First-principles data

HSE06+D3 predicts that chalcopyrite MgSnP<sub>2</sub> has a calculated band gap of 2.26 eV.
r²SCAN+rVV10 gives the (331) surface of Ga<sub>4</sub>Sb<sub>3</sub>P (P-43m) (remark: may be polar) a surface energy of 0.83 J/m2.
Boltzmann equation in the hybrid HSE06 gives CuNiMnO<sub>4</sub> (P4<sub>1</sub>22) (temperature: 300) (remark: without scattering by spins) a mean lattice thermal conductivity in HSE06 at 300 K of 3 W/(m K), a lattice thermal conductivity in its worst direction at 300 K by the Boltzmann equation in HSE06 of 2.60 W/(m K) and a ratio of the best direction's lattice thermal conductivity to the worst's at 300 K by the Boltzmann equation in HSE06 of 1.48.
HSEsol predicts that CdInSbTe (R3m) has a calculated band gap of 0.82 eV.
r²SCAN gives Sc<sub>3</sub>Al<sub>5</sub>O<sub>12</sub> (Ia-3d) a static dielectric constant of 17.0.
r²SCAN+U predicts that La438 (I4/mmm) has a magnetic moment of 0.00 μB/atom.
r²SCAN predicts that Co3Be2B (Cmmm) (remark: metallic, and in good metals electrons carry most of the heat) has a Debye mean of the sound speeds of 5.22 km/s, a highest sound speed in any direction of 8.21 km/s, a lowest sound speed in any direction of 4.63 km/s, an acoustic impedance of a polycrystal of 56.9 MRayl and a least lattice thermal conductivity at 300 K by Cahill's model of 1.69 W/(m K).
r²SCAN+rVV10 predicts that BaMnS<sub>2</sub> (Pnma) has a largest atomic moment of 3.98 μB, a magnetisation of 0.00 T and a lead of parallel spins over the best other order of -163 meV per magnetic atom.